Computed values

At the r2SCAN level, Sc5InN6 [C2/m] shows an electron band mass of 0.31 m_e.